Computed values

an extra C atom in amorphous Ta4N (mean over cells, at the highest saddle of the easiest endless path) was studied in r2SCAN (remark: a learned potential made the glass), where its C–host nearest-neighbor distance equals 2.01 Å and its CN(C) equals 4.3.
an additional C atom in a-TaC (mean over cells, at the highest saddle of the easiest endless path) was studied in r2SCAN (remark: a learned potential made the glass), where its C–host nearest-neighbor distance equals 1.63 Å and its CN(C) equals 4.3.